DFT results

With r²SCAN, we obtain for the (110) surface of rock-salt NbC (space group Fm-3m) (6.3 Å film) a specific surface energy of 3.21 J/m2. When NbC (Fm-3m) is measured, the mean surface energy is 2.35 J/m².
Calculations on the (100) face of CoNi2Si6 (space group Immm) (3.8 Å thick film) with SevenNet-0 (machine-learned potential) yield a specific surface energy of 1.00 J/m2.
With optB88-vdW, we obtain for the (010) face of ordered Zr0.5Ti0.5Si2 (space group Amm2) (3.6 Å thick film) (remark: doubtful: it includes the strain energy of another functional's geometry) a specific surface energy of 2.08 J/m2.
With r²SCAN, we obtain for the (100) face of K2PbPCl (space group Cmmm) (6.5 Å thick film) a specific surface energy of 0.06 J/m2.